Relaxed structures from a DFT study of these cases:
- interstitial O in ZrSi2 (Cmcm)
- interstitial O next to a vacancy of Zr in ZrSi2 (Cmcm)
- off-center O on Si's site in ZrSi2 (Cmcm)

They can include metastable forms and reference structures, such as a clean host or a free molecule. Learned potentials proposed many of the starting structures, and made any amorphous part.

A periodic cell (OSi144Zr72), relaxed in r2SCAN:
217
Lattice="-11.0661 0 10.9963 -11.0661 0 -10.9963 0 -14.8708 10.9963" pbc="T T T"
Si -12.909 -0.824 -8.234
Si -9.216 -0.781 -8.244
Si -12.909 -3.718 -6.411
Si -9.219 -3.717 -6.415
Zr -11.061 -1.582 -6.41
Si -11.051 -8.198 -4.588
Zr -12.909 -5.864 -4.58
Zr -9.218 -5.858 -4.582
Si -11.065 -3.725 -4.58
Si -16.599 -0.764 -4.583
Si -12.91 -0.769 -4.583
Si -9.219 -0.766 -4.582
Si -5.532 -0.776 -4.583
Si -11.059 -6.661 -2.75
Zr -14.753 -1.578 -2.75
Zr -11.067 -1.577 -2.75
Zr -7.38 -1.584 -2.751
Si -16.596 -3.719 -2.747
Si -12.91 -3.715 -2.749
Si -9.221 -3.716 -2.747
Zr -10.953 -13.329 -0.916
Si -9.243 -11.142 -0.916
Si -14.76 -8.193 -0.916
Si -11.055 -8.199 -0.916
Si -7.363 -8.196 -0.916
Zr -16.601 -5.864 -0.916
Zr -12.909 -5.859 -0.916
Zr -9.219 -5.86 -0.916
Zr -5.529 -5.863 -0.916
Si -14.754 -3.724 -0.916
Si -11.063 -3.723 -0.916
Si -7.378 -3.725 -0.916
Si -20.263 -0.785 -0.916
Si -16.597 -0.764 -0.916
Si -12.911 -0.768 -0.916
Si -9.223 -0.766 -0.916
Si -5.545 -0.766 -0.916
Si -1.842 -0.79 -0.916
Zr -12.904 -8.994 0.943
Zr -9.2 -8.988 0.922
Si -14.757 -6.658 0.917
Si -11.059 -6.661 0.917
Si -7.372 -6.663 0.919
Si -16.596 -3.719 0.914
Si -12.91 -3.715 0.916
Si -9.221 -3.716 0.914
Si -5.534 -3.721 0.919
Si -1.843 -3.724 0.921
Zr -18.435 -1.589 0.919
Zr -14.753 -1.578 0.918
Zr -11.067 -1.577 0.918
Zr -7.38 -1.584 0.919
Zr -3.698 -1.603 0.921
Si -10.993 -11.108 0.964
Zr -14.748 -13.292 2.731
Zr -11.069 -13.298 2.733
Si -5.533 -11.155 2.748
Si -9.222 -11.148 2.744
Zr -16.6 -5.861 2.75
Zr -12.909 -5.864 2.747
Zr -9.218 -5.858 2.75
Si -14.754 -3.726 2.748
Si -11.065 -3.725 2.748
Si -7.375 -3.725 2.75
Si -3.691 -3.73 2.749
Si -12.91 -0.769 2.75
Si -9.219 -0.766 2.75
Si -5.532 -0.776 2.75
Zr -7.368 -13.294 2.756
Si -12.915 -11.157 2.755
Si -18.451 -8.197 2.751
Si -14.763 -8.198 2.753
Si -11.051 -8.198 2.756
Si -7.371 -8.198 2.753
Si -3.687 -8.201 2.751
Zr -20.287 -5.865 2.752
Zr -5.532 -5.864 2.752
Zr -1.844 -5.863 2.752
Si -18.442 -3.727 2.752
Si -16.599 -0.764 2.75
Si -12.91 -14.116 4.569
Si -9.224 -14.106 4.577
Si -18.444 -11.146 4.582
Si -14.751 -11.146 4.579
Si -11.068 -11.148 4.581
Si -7.378 -11.146 4.581
Si -3.685 -11.146 4.585
Zr -16.601 -9.007 4.581
Zr -12.91 -9.006 4.587
Zr -9.219 -9.008 4.586
Zr -5.535 -9.007 4.582
Si -18.443 -6.664 4.582
Si -14.755 -6.664 4.581
Si -11.064 -6.662 4.582
Si -7.377 -6.664 4.582
Si -3.689 -6.664 4.583
Si -16.6 -3.717 4.582
Si -12.909 -3.718 4.578
Si -9.219 -3.717 4.582
Si -5.534 -3.717 4.581
Zr -18.441 -1.575 4.583
Zr -14.758 -1.582 4.577
Zr -11.061 -1.582 4.577
Zr -7.375 -1.575 4.581
Zr -3.691 -1.582 4.587
Zr -18.434 -13.294 6.408
Zr -14.752 -13.297 6.409
Zr -11.069 -13.298 6.41
Zr -7.384 -13.295 6.412
Zr -3.682 -13.292 6.433
Si -16.599 -11.155 6.415
Si -12.911 -11.156 6.414
Si -9.228 -11.156 6.412
Si -20.288 -11.148 6.419
Si -5.555 -11.148 6.403
Si -18.437 -8.198 6.411
Si -14.753 -8.201 6.412
Si -11.068 -8.2 6.413
Si -7.385 -8.197 6.412
Si -3.697 -8.198 6.411
Zr -16.598 -5.864 6.412
Zr -12.91 -5.863 6.411
Zr -9.221 -5.865 6.412
Zr -5.534 -5.861 6.414
Si -18.441 -3.725 6.414
Si -14.757 -3.73 6.415
Si -11.06 -3.73 6.414
Si -7.376 -3.727 6.412
Si -3.687 -3.726 6.416
Si -12.909 -0.824 6.402
Si -9.216 -0.781 6.411
Si -16.596 -14.102 8.246
Si -12.912 -14.105 8.246
Si -9.227 -14.105 8.246
Si -5.554 -14.115 8.245
Si -22.059 -11.108 8.2
Si -18.427 -11.142 8.243
Si -14.75 -11.149 8.246
Si -11.072 -11.149 8.247
Si -7.4 -11.141 8.246
Si -3.767 -11.105 8.206
Zr -20.266 -8.988 8.241
Zr -16.59 -9.006 8.245
Zr -12.911 -9.009 8.247
Zr -9.233 -9.005 8.246
Zr -5.558 -8.989 8.242
Zr -1.838 -8.994 8.22
Si -18.438 -6.663 8.245
Si -14.753 -6.667 8.246
Si -11.068 -6.666 8.246
Si -7.383 -6.66 8.246
Si -3.691 -6.658 8.247
Si -16.6 -3.721 8.245
Si -12.909 -3.724 8.243
Si -9.218 -3.724 8.245
Zr -14.764 -1.603 8.243
Zr -11.051 -1.604 8.243
Zr -7.369 -1.589 8.245
Zr -18.439 -13.285 10.08
Zr -14.755 -13.296 10.08
Zr -11.07 -13.297 10.08
Zr -7.391 -13.289 10.08
Zr -3.773 -13.287 10.08
O -1.799 -12.441 10.08
Si -16.592 -11.15 10.08
Si -12.912 -11.157 10.08
Si -9.24 -11.151 10.08
Si -5.582 -11.133 10.08
Si -2.096 -10.838 10.08
Si -14.752 -8.199 10.08
Si -11.071 -8.199 10.08
Si -7.393 -8.194 10.08
Zr -12.91 -5.865 10.08
Zr -9.225 -5.865 10.08
Si -14.757 -3.734 10.08
Si -11.061 -3.735 10.08
Si -7.372 -3.729 10.08
Si -1.84 -14.204 11.938
Si -20.254 -14.125 11.919
Si -16.596 -14.102 11.914
Si -12.912 -14.105 11.914
Si -9.227 -14.105 11.914
Si -5.554 -14.115 11.915
Si -18.427 -11.142 11.917
Si -14.75 -11.149 11.914
Si -11.072 -11.149 11.913
Si -7.4 -11.141 11.914
Zr -16.59 -9.006 11.915
Zr -12.911 -9.009 11.913
Zr -9.233 -9.005 11.914
Zr -5.558 -8.989 11.918
Si -14.753 -6.667 11.914
Si -11.068 -6.666 11.914
Si -7.383 -6.66 11.914
Si -9.218 -3.724 11.915
Zr -11.051 -1.604 11.917
Si -3.767 -11.105 11.954
Zr -7.384 -13.295 13.748
Si -12.911 -11.156 13.746
Si -9.228 -11.156 13.748
Si -11.068 -8.2 13.747
Si -11.06 -3.73 13.746
Zr -14.752 -13.297 13.751
Zr -11.069 -13.298 13.75
Si -5.555 -11.148 13.757
Si -16.595 -14.102 15.584
Si -12.91 -14.116 15.591
Si -9.224 -14.106 15.583
Si -5.529 -14.102 15.572
Si -11.068 -11.148 15.579
Zr -12.91 -9.006 15.573
Zr -9.219 -9.008 15.574
Si -11.064 -6.662 15.578
Zr -11.069 -13.298 17.427
Si -12.915 -11.157 17.405
Si -12.906 -14.204 19.218
Si -9.188 -14.125 19.237

A periodic cell (OSi144Zr72), relaxed in r2SCAN:
217
Lattice="-11.0661 0 10.9963 -11.0661 0 -10.9963 0 -14.8708 10.9963" pbc="T T T"
Si -12.91 -0.775 -8.242
Si -9.218 -0.774 -8.243
Si -12.91 -3.712 -6.416
Si -9.22 -3.71 -6.416
Zr -11.064 -1.574 -6.413
Si -11.061 -8.183 -4.584
Zr -12.91 -5.853 -4.589
Zr -9.218 -5.849 -4.59
Si -11.064 -3.716 -4.584
Si -7.376 -3.717 -4.581
Si -16.599 -0.77 -4.58
Si -12.91 -0.772 -4.579
Si -9.222 -0.77 -4.58
Si -5.534 -0.774 -4.583
Si -11.053 -6.61 -2.768
Si -9.217 -3.704 -2.753
Si -12.91 -3.707 -2.749
Si -5.532 -3.711 -2.748
Zr -14.755 -1.572 -2.749
Zr -11.065 -1.572 -2.749
Zr -7.377 -1.572 -2.75
Zr -11.045 -13.31 -0.913
O -12.91 -9.903 -0.854
Si -7.381 -8.202 -0.916
Si -14.81 -8.058 -0.909
Si -11.011 -8.058 -0.909
Zr -5.534 -5.859 -0.915
Zr -16.613 -5.835 -0.915
Zr -12.91 -5.849 -0.914
Zr -9.208 -5.835 -0.915
Si -14.756 -3.711 -0.915
Si -11.064 -3.711 -0.915
Si -7.369 -3.713 -0.915
Si -3.688 -3.722 -0.915
Si -20.285 -0.771 -0.915
Si -16.599 -0.767 -0.917
Si -12.91 -0.768 -0.917
Si -9.222 -0.767 -0.917
Si -5.536 -0.771 -0.915
Si -1.844 -0.781 -0.91
Zr -9.23 -9.009 0.913
Si -7.378 -6.67 0.919
Si -14.769 -6.605 0.946
Si -11.051 -6.605 0.946
Si -20.288 -3.712 0.918
Si -16.604 -3.703 0.923
Si -12.91 -3.705 0.919
Si -9.217 -3.703 0.923
Si -5.532 -3.712 0.918
Si -1.844 -3.714 0.917
Zr -18.443 -1.571 0.918
Zr -14.756 -1.572 0.916
Zr -11.065 -1.572 0.916
Zr -7.378 -1.571 0.918
Zr -3.69 -1.577 0.92
Si -11.004 -11.184 0.984
Zr -12.91 -8.925 1
Si -12.91 -11.162 2.706
Si -9.227 -11.167 2.747
Si -18.44 -8.207 2.748
Si -7.381 -8.207 2.748
Si -3.69 -8.202 2.747
Zr -20.287 -5.859 2.748
Zr -5.534 -5.859 2.748
Zr -1.844 -5.86 2.749
Si -3.69 -3.721 2.749
Si -16.599 -0.77 2.747
Si -12.91 -0.774 2.745
Si -9.221 -0.77 2.747
Zr -14.762 -13.315 2.768
Zr -11.058 -13.315 2.768
Zr -7.372 -13.298 2.751
Si -14.77 -8.18 2.765
Si -11.05 -8.18 2.765
Zr -16.608 -5.845 2.761
Zr -12.91 -5.842 2.764
Zr -9.213 -5.845 2.761
Si -18.448 -3.716 2.752
Si -14.759 -3.713 2.754
Si -11.061 -3.713 2.754
Si -7.373 -3.716 2.752
Si -5.537 -0.774 2.753
Si -12.91 -14.108 4.589
Si -9.218 -14.108 4.585
Si -14.757 -11.153 4.59
Si -11.063 -11.153 4.59
Si -7.377 -11.151 4.58
Zr -16.604 -9.012 4.59
Zr -12.91 -9.013 4.578
Zr -9.217 -9.012 4.59
Zr -5.532 -9.011 4.58
Si -18.444 -6.678 4.584
Si -14.762 -6.653 4.594
Si -11.058 -6.653 4.594
Si -7.377 -6.678 4.584
Si -3.695 -6.658 4.575
Si -16.601 -3.708 4.586
Si -12.91 -3.71 4.585
Si -9.22 -3.708 4.586
Si -5.534 -3.71 4.581
Zr -18.443 -1.573 4.583
Zr -14.756 -1.574 4.581
Zr -11.064 -1.574 4.581
Zr -7.377 -1.573 4.583
Zr -3.69 -1.574 4.583
Zr -18.443 -13.3 6.412
Zr -14.756 -13.3 6.42
Zr -11.065 -13.3 6.42
Zr -7.378 -13.3 6.412
Zr -3.695 -13.312 6.391
Si -16.595 -11.16 6.414
Si -12.91 -11.161 6.414
Si -9.226 -11.16 6.414
Si -5.547 -11.166 6.393
Si -18.449 -8.21 6.42
Si -14.757 -8.202 6.416
Si -11.064 -8.202 6.416
Si -7.371 -8.21 6.42
Si -3.694 -8.183 6.412
Zr -16.602 -5.859 6.419
Zr -12.91 -5.859 6.416
Zr -9.219 -5.859 6.419
Zr -5.537 -5.849 6.406
Si -14.756 -3.72 6.417
Si -11.065 -3.72 6.417
Si -7.379 -3.717 6.415
Si -3.691 -3.716 6.413
Si -12.91 -0.78 6.407
Si -9.221 -0.774 6.413
Si -16.599 -14.104 8.248
Si -12.91 -14.104 8.248
Si -9.222 -14.104 8.248
Si -5.54 -14.109 8.241
Si -18.442 -11.152 8.248
Si -7.379 -11.152 8.248
Si -3.74 -11.186 8.168
Si -14.754 -11.148 8.249
Si -11.066 -11.148 8.249
Zr -16.601 -9.009 8.249
Zr -12.91 -9.01 8.245
Zr -9.219 -9.009 8.249
Zr -1.844 -8.968 8.206
Si -18.445 -6.67 8.247
Si -14.756 -6.667 8.249
Si -11.065 -6.667 8.249
Si -7.376 -6.67 8.247
Si -3.702 -6.61 8.229
Si -12.91 -3.713 8.248
Si -9.222 -3.711 8.248
Si -5.538 -3.704 8.244
Zr -14.755 -1.576 8.249
Zr -11.066 -1.576 8.249
Zr -7.378 -1.572 8.247
Zr -20.3 -9.014 8.257
Zr -5.521 -9.014 8.257
Si -1.844 -11.482 9.788
Zr -18.437 -13.297 10.079
Zr -14.754 -13.297 10.079
Zr -11.067 -13.297 10.079
Zr -7.383 -13.297 10.079
Zr -3.71 -13.31 10.084
Si -20.275 -11.156 10.077
Si -16.595 -11.159 10.08
Si -12.91 -11.157 10.078
Si -9.226 -11.159 10.08
Si -5.546 -11.156 10.077
Si -14.755 -8.202 10.08
Si -11.065 -8.202 10.08
Si -7.373 -8.202 10.081
Zr -12.91 -5.861 10.08
Zr -9.221 -5.859 10.081
Si -11.066 -3.722 10.082
Si -7.386 -3.713 10.081
Si -20.277 -14.107 11.923
Si -16.599 -14.104 11.911
Si -12.91 -14.106 11.91
Si -9.222 -14.104 11.911
Si -5.544 -14.107 11.923
Si -1.844 -14.107 11.92
Si -18.438 -11.15 11.912
Si -7.383 -11.15 11.912
Si -14.753 -11.149 11.908
Si -11.068 -11.149 11.908
Zr -16.6 -9.009 11.913
Zr -12.91 -9.009 11.911
Zr -9.221 -9.009 11.913
Zr -5.525 -9.009 11.91
Si -14.755 -6.665 11.911
Si -11.066 -6.665 11.911
Si -7.377 -6.67 11.916
Zr -11.065 -1.577 11.917
Si -3.75 -11.184 11.98
Zr -14.756 -13.301 13.737
Zr -11.065 -13.301 13.737
Zr -7.382 -13.298 13.747
Si -16.598 -11.159 13.741
Si -12.91 -11.162 13.734
Si -9.223 -11.159 13.741
Si -5.527 -11.167 13.743
Si -11.065 -8.202 13.743
Si -11.065 -3.721 13.746
Si -16.602 -14.108 15.574
Si -12.91 -14.111 15.569
Si -9.219 -14.108 15.574
Si -5.537 -14.108 15.582
Si -14.756 -11.154 15.559
Si -11.064 -11.154 15.559
Si -7.378 -11.151 15.577
Zr -12.91 -9.013 15.575
Zr -9.223 -9.011 15.576
Si -11.06 -6.658 15.571
Zr -11.06 -13.312 17.387
Si -12.91 -11.173 17.377
Si -9.208 -11.166 17.389
Si -12.91 -14.125 19.24
Si -9.215 -14.109 19.237
Si -11.014 -11.186 19.165

A periodic cell (OSi144Zr71), relaxed in r2SCAN:
216
Lattice="-11.0661 0 10.9963 -11.0661 0 -10.9963 0 -14.8708 10.9963" pbc="T T T"
Si -12.893 -0.667 -8.311
Si -9.218 -0.779 -8.236
Si -9.22 -3.712 -6.413
Zr -11.072 -1.574 -6.416
Si -11.076 -8.216 -4.581
Zr -12.91 -5.862 -4.584
Zr -9.22 -5.86 -4.58
Si -11.064 -3.724 -4.583
Si -7.374 -3.715 -4.573
Si -16.594 -0.792 -4.576
Si -12.908 -0.782 -4.575
Si -9.22 -0.77 -4.583
Si -5.538 -0.697 -4.535
Si -9.212 -3.707 -2.75
Si -11.073 -6.682 -2.75
Si -12.908 -3.72 -2.749
Si -5.528 -3.695 -2.739
Zr -14.751 -1.583 -2.746
Zr -11.063 -1.579 -2.745
Zr -7.376 -1.564 -2.731
Zr -10.966 -13.325 -0.952
Si -12.77 -11.179 -0.948
Si -14.765 -8.223 -0.927
Si -11.076 -8.221 -0.92
Si -7.379 -8.198 -0.917
Zr -16.599 -5.869 -0.919
Zr -12.916 -5.871 -0.919
Zr -9.224 -5.865 -0.918
Zr -5.53 -5.854 -0.916
Si -14.755 -3.731 -0.914
Si -11.066 -3.728 -0.917
Si -7.374 -3.719 -0.914
Si -3.683 -3.698 -0.911
Si -20.264 -0.793 -0.914
Si -16.593 -0.77 -0.913
Si -12.91 -0.768 -0.913
Si -9.225 -0.772 -0.917
Si -5.496 -0.641 -0.898
Si -1.866 -0.597 -0.858
Si -11.062 -11.161 0.892
Si -7.376 -11.149 0.914
Zr -12.914 -9.025 0.915
Zr -9.224 -9.012 0.913
Si -14.759 -6.694 0.912
Si -11.071 -6.678 0.913
Si -7.379 -6.66 0.913
Si -20.295 -3.709 0.922
Si -16.598 -3.72 0.917
Si -12.911 -3.719 0.916
Si -9.215 -3.708 0.916
Si -5.528 -3.696 0.911
Si -1.842 -3.701 0.914
Zr -18.434 -1.581 0.922
Zr -14.752 -1.58 0.921
Zr -11.069 -1.581 0.915
Zr -7.383 -1.569 0.904
Zr -3.684 -1.541 0.924
Zr -11.103 -13.298 2.709
Zr -7.382 -13.3 2.746
Si -9.231 -11.167 2.745
Si -18.437 -8.215 2.745
Si -14.762 -8.221 2.749
Si -11.075 -8.209 2.744
Si -7.383 -8.198 2.742
Si -3.69 -8.196 2.744
Zr -12.914 -5.865 2.748
Zr -9.228 -5.861 2.745
Zr -5.533 -5.856 2.746
Zr -1.844 -5.858 2.749
Si -7.376 -3.717 2.74
Si -3.685 -3.704 2.732
Si -0.003 -3.717 2.749
Si -9.226 -0.778 2.75
Si -5.546 -0.697 2.708
Si -12.941 -11.164 2.751
Zr -20.285 -5.862 2.75
Zr -16.598 -5.864 2.75
Si -18.442 -3.723 2.756
Si -14.753 -3.721 2.76
Si -11.069 -3.724 2.751
Si -16.595 -0.769 2.756
Si -12.912 -0.772 2.751
Zr -14.793 -13.316 2.876
Si -12.892 -14.132 4.591
Si -9.228 -14.093 4.578
Si -11.071 -11.158 4.571
Si -14.76 -11.14 4.605
Si -7.387 -11.148 4.577
Si -3.69 -11.138 4.571
Zr -16.606 -9.004 4.592
Zr -12.912 -9.009 4.583
Zr -9.229 -9.01 4.573
Zr -5.54 -9.002 4.567
Si -18.442 -6.668 4.58
Si -14.755 -6.671 4.58
Si -11.07 -6.667 4.578
Si -7.382 -6.663 4.576
Si -3.689 -6.666 4.581
Si -16.594 -3.707 4.59
Si -12.916 -3.708 4.587
Si -9.224 -3.714 4.579
Si -5.527 -3.709 4.574
Si -1.845 -3.708 4.577
Zr -18.434 -1.57 4.592
Zr -14.754 -1.561 4.603
Zr -11.071 -1.576 4.585
Zr -7.376 -1.58 4.575
Zr -3.68 -1.564 4.565
Zr -18.445 -13.299 6.42
Zr -14.755 -13.302 6.421
Zr -11.063 -13.298 6.416
Zr -7.371 -13.294 6.422
Zr -3.681 -13.286 6.394
Si -16.602 -11.155 6.425
Si -12.91 -11.157 6.42
Si -9.225 -11.156 6.409
Si -5.529 -11.141 6.4
Si -18.444 -8.197 6.416
Si -14.755 -8.196 6.418
Si -11.071 -8.198 6.412
Si -7.385 -8.201 6.406
Si -3.691 -8.221 6.406
Zr -16.598 -5.855 6.417
Zr -12.911 -5.855 6.415
Zr -9.225 -5.858 6.413
Zr -5.535 -5.861 6.41
Si -14.753 -3.704 6.438
Si -11.069 -3.712 6.424
Si -7.377 -3.726 6.41
Si -3.688 -3.72 6.405
Si -9.217 -0.793 6.406
Si -12.896 -0.708 6.449
Si -16.594 -14.114 8.247
Si -12.909 -14.11 8.248
Si -9.211 -14.11 8.248
Si -3.76 -11.178 8.216
Si -18.437 -11.147 8.247
Si -14.753 -11.146 8.25
Si -11.068 -11.146 8.245
Zr -1.873 -9.063 8.247
Zr -20.284 -9.008 8.24
Zr -16.599 -9.006 8.25
Zr -12.912 -9.006 8.248
Zr -9.232 -9.004 8.243
Zr -5.551 -8.998 8.23
Si -18.443 -6.661 8.248
Si -14.754 -6.657 8.248
Si -11.068 -6.661 8.247
Si -7.382 -6.671 8.243
Si -3.69 -6.683 8.24
Si -9.228 -3.709 8.246
Si -5.53 -3.722 8.248
Zr -7.37 -1.585 8.247
Si -5.406 -13.971 8.316
Si -7.388 -11.138 8.255
Si -12.909 -3.695 8.258
Zr -11.061 -1.56 8.27
Zr -14.74 -1.541 8.254
Si -5.554 -11.19 10.025
Zr -18.435 -13.304 10.08
Zr -14.753 -13.298 10.08
Zr -11.063 -13.297 10.078
Zr -7.376 -13.294 10.084
Si -20.275 -11.163 10.072
Si -16.597 -11.157 10.08
Si -12.91 -11.156 10.079
Si -9.222 -11.157 10.077
Si -14.755 -8.193 10.08
Si -11.068 -8.195 10.079
Si -7.382 -8.213 10.079
Zr -12.911 -5.856 10.081
Zr -9.222 -5.86 10.08
Si -11.068 -3.718 10.084
Si -7.375 -3.727 10.084
O -2.848 -12.271 10.848
Si -2.128 -13.742 11.736
Si -20.286 -14.128 11.92
Si -16.594 -14.109 11.917
Si -12.911 -14.106 11.915
Si -9.215 -14.114 11.912
Si -5.388 -13.941 11.869
Si -7.398 -11.157 11.911
Si -14.754 -11.146 11.912
Si -11.07 -11.147 11.911
Zr -5.528 -9.067 11.892
Zr -16.6 -9.007 11.909
Zr -12.911 -9.006 11.91
Zr -9.228 -9.007 11.914
Si -14.754 -6.657 11.912
Si -11.066 -6.66 11.912
Si -7.375 -6.68 11.914
Zr -11.045 -1.582 11.908
Si -3.744 -11.25 12.006
Zr -14.754 -13.295 13.748
Zr -11.064 -13.298 13.74
Zr -7.381 -13.312 13.748
Si -16.603 -11.155 13.739
Si -12.909 -11.156 13.738
Si -9.216 -11.159 13.739
Si -11.066 -8.197 13.743
Si -5.573 -11.176 13.785
Si -16.603 -14.107 15.581
Si -12.902 -14.109 15.573
Si -9.22 -14.108 15.576
Si -5.56 -14.134 15.606
Si -11.071 -11.149 15.58
Si -7.385 -11.147 15.582
Zr -12.909 -9.005 15.566
Zr -9.223 -9.009 15.576
Si -11.066 -6.667 15.58
Zr -11.054 -13.313 17.406
Si -12.902 -11.166 17.386
Si -9.217 -11.154 17.404
Si -9.197 -14.141 19.233
Si -11.033 -11.181 19.205
Si -12.987 -13.996 19.3

A periodic cell (OSi144Zr71), relaxed in r2SCAN:
216
Lattice="-11.0661 0 10.9963 -11.0661 0 -10.9963 0 -14.8708 10.9963" pbc="T T T"
Si -12.906 -0.677 -8.305
Si -9.221 -0.779 -8.246
Si -9.225 -3.712 -6.416
Zr -11.078 -1.572 -6.427
Si -11.066 -8.214 -4.578
Zr -12.912 -5.868 -4.58
Zr -9.223 -5.861 -4.582
Si -11.07 -3.724 -4.588
Si -7.379 -3.719 -4.578
Si -16.595 -0.773 -4.589
Si -12.916 -0.767 -4.592
Si -9.234 -0.782 -4.594
Si -5.552 -0.724 -4.553
Si -9.223 -3.712 -2.752
Zr -14.755 -1.58 -2.753
Zr -11.078 -1.583 -2.751
Si -11.066 -6.679 -2.748
Si -12.915 -3.723 -2.749
Si -5.536 -3.701 -2.745
Zr -7.394 -1.576 -2.741
Zr -11.022 -13.302 -0.916
Si -12.674 -11.146 -0.916
Si -14.762 -8.267 -0.916
Si -11.055 -8.217 -0.916
Si -7.365 -8.191 -0.916
Zr -16.596 -5.874 -0.916
Zr -12.914 -5.873 -0.916
Zr -9.223 -5.863 -0.916
Zr -5.531 -5.853 -0.916
Si -14.756 -3.732 -0.916
Si -11.075 -3.729 -0.916
Si -7.383 -3.72 -0.916
Si -3.689 -3.705 -0.916
Si -20.272 -0.78 -0.916
Si -16.594 -0.77 -0.916
Si -12.917 -0.767 -0.916
Si -9.241 -0.787 -0.916
Si -5.524 -0.694 -0.916
Si -1.879 -0.631 -0.916
Si -10.995 -11.147 0.928
Zr -12.9 -9.056 0.901
Zr -9.198 -9.001 0.921
Si -14.754 -6.709 0.91
Si -11.066 -6.679 0.916
Si -7.372 -6.658 0.917
Si -20.296 -3.706 0.918
Si -16.598 -3.72 0.916
Si -12.915 -3.723 0.916
Si -9.223 -3.712 0.919
Si -5.536 -3.701 0.912
Si -1.843 -3.699 0.909
Zr -18.436 -1.581 0.918
Zr -14.755 -1.58 0.921
Zr -11.078 -1.583 0.919
Zr -7.394 -1.576 0.908
Zr -3.694 -1.551 0.918
Zr -14.759 -13.281 2.748
Zr -11.064 -13.304 2.733
Zr -7.375 -13.3 2.746
Si -14.749 -8.234 2.746
Si -11.066 -8.214 2.745
Si -3.687 -8.199 2.749
Zr -20.29 -5.859 2.749
Zr -16.597 -5.864 2.748
Zr -12.912 -5.868 2.747
Zr -9.223 -5.861 2.749
Zr -1.844 -5.858 2.749
Si -7.379 -3.719 2.745
Si -3.688 -3.707 2.731
Si -0.004 -3.714 2.741
Si -5.552 -0.724 2.72
Si -12.885 -11.16 2.764
Si -9.203 -11.157 2.759
Si -5.53 -11.156 2.753
Si -18.447 -8.198 2.752
Si -7.37 -8.193 2.752
Zr -5.53 -5.856 2.75
Si -18.443 -3.724 2.753
Si -14.755 -3.722 2.759
Si -11.07 -3.724 2.755
Si -16.595 -0.773 2.756
Si -12.916 -0.767 2.759
Si -9.234 -0.782 2.761
Si -12.908 -14.103 4.574
Si -9.227 -14.102 4.575
Si -7.364 -11.151 4.597
Si -14.755 -11.139 4.561
Si -11.071 -11.148 4.566
Si -3.689 -11.139 4.602
Zr -16.6 -9.01 4.58
Zr -12.904 -9.006 4.588
Zr -9.221 -9.009 4.579
Zr -5.534 -9.01 4.584
Si -18.442 -6.659 4.581
Si -14.753 -6.677 4.576
Si -11.066 -6.67 4.578
Si -7.376 -6.659 4.583
Si -3.687 -6.677 4.588
Si -16.594 -3.709 4.586
Si -12.916 -3.709 4.588
Si -9.225 -3.712 4.583
Si -5.528 -3.709 4.577
Si -1.85 -3.709 4.576
Zr -18.443 -1.577 4.585
Zr -14.752 -1.56 4.604
Zr -11.078 -1.572 4.595
Zr -7.376 -1.577 4.579
Zr -3.686 -1.56 4.559
Zr -18.441 -13.3 6.418
Zr -14.754 -13.291 6.402
Zr -11.072 -13.299 6.41
Zr -7.388 -13.313 6.414
Zr -3.693 -13.281 6.416
Si -20.269 -11.157 6.404
Si -16.596 -11.156 6.41
Si -12.91 -11.154 6.415
Si -9.239 -11.158 6.399
Si -5.535 -11.169 6.442
Si -18.436 -8.193 6.412
Si -14.753 -8.199 6.414
Si -11.065 -8.199 6.415
Si -7.381 -8.198 6.412
Si -3.683 -8.234 6.417
Zr -16.596 -5.856 6.414
Zr -12.91 -5.858 6.414
Zr -9.224 -5.859 6.414
Zr -5.531 -5.864 6.415
Si -14.754 -3.707 6.433
Si -11.07 -3.714 6.423
Si -7.377 -3.724 6.411
Si -3.689 -3.722 6.405
Si -9.221 -0.779 6.413
Si -12.906 -0.677 6.472
Si -16.592 -14.11 8.242
Si -12.919 -14.108 8.24
Si -9.243 -14.131 8.238
Si -11.075 -11.151 8.245
Si -7.402 -11.179 8.212
Si -22.061 -11.147 8.235
Si -18.424 -11.146 8.244
Si -14.753 -11.147 8.244
Zr -20.264 -9.001 8.243
Zr -16.593 -9.006 8.246
Zr -12.91 -9.007 8.248
Zr -9.226 -9.014 8.242
Zr -5.552 -9.016 8.235
Si -18.438 -6.658 8.247
Si -14.754 -6.659 8.246
Si -11.067 -6.664 8.247
Si -7.381 -6.666 8.247
Si -9.229 -3.706 8.245
Si -5.532 -3.72 8.247
Zr -14.76 -1.551 8.245
Zr -7.37 -1.581 8.246
Si -5.468 -14.044 8.296
Si -1.973 -13.922 8.333
Zr -1.834 -9.056 8.262
Si -3.688 -6.709 8.254
Si -12.909 -3.699 8.255
Zr -11.062 -1.568 8.263
Si -3.589 -11.314 8.417
Zr -18.431 -13.299 10.08
Zr -14.754 -13.298 10.08
Zr -11.081 -13.304 10.08
Zr -7.461 -13.324 10.08
O -4.29 -11.839 10.08
Si -20.245 -11.151 10.08
Si -16.59 -11.155 10.08
Si -12.915 -11.157 10.08
Si -9.242 -11.167 10.08
Si -5.827 -11.033 10.08
Si -14.752 -8.194 10.08
Si -11.065 -8.199 10.08
Si -7.384 -8.197 10.08
Zr -12.913 -5.857 10.08
Zr -9.224 -5.861 10.08
Si -11.07 -3.717 10.08
Si -7.377 -3.727 10.08
Si -3.589 -11.314 11.743
Si -1.973 -13.922 11.827
Si -20.277 -14.12 11.914
Si -16.592 -14.11 11.918
Si -12.919 -14.108 11.919
Si -9.243 -14.131 11.922
Si -5.468 -14.044 11.864
Si -11.075 -11.151 11.915
Si -7.402 -11.179 11.948
Si -18.424 -11.146 11.916
Si -14.753 -11.147 11.916
Zr -16.593 -9.006 11.914
Zr -12.91 -9.007 11.911
Zr -9.226 -9.014 11.918
Zr -5.552 -9.016 11.925
Si -14.754 -6.659 11.914
Si -11.067 -6.664 11.913
Si -7.381 -6.666 11.913
Zr -11.062 -1.568 11.897
Zr -7.388 -13.313 13.746
Si -12.91 -11.154 13.744
Si -5.535 -11.169 13.718
Si -11.065 -8.199 13.745
Zr -14.754 -13.291 13.758
Zr -11.072 -13.299 13.75
Si -9.239 -11.158 13.761
Si -16.606 -14.109 15.58
Si -12.908 -14.103 15.586
Si -9.227 -14.102 15.585
Si -5.54 -14.109 15.576
Si -7.364 -11.151 15.563
Si -11.071 -11.148 15.594
Zr -12.904 -9.006 15.572
Zr -9.221 -9.009 15.581
Si -11.066 -6.67 15.582
Zr -11.064 -13.304 17.427
Si -12.885 -11.16 17.396
Si -9.211 -14.12 19.242
